DFT results

[r2SCAN+rVV10] otherwise bare Si(001)-(2×1), reaction C2H5* → H* + C2H4(g) (β-hydride elimination; the group's β H atom goes to a surface Si atom that is two bonds from its site) at the two atoms of one dimer (Si-C2H5 and Si-H), periodic surface cell, 2.36 nm² (remark: a state with two lone dangling bonds may have a lower, spin-polarized form): ΔE_ZPE of the reaction, with the products at infinite separation = -0.18 eV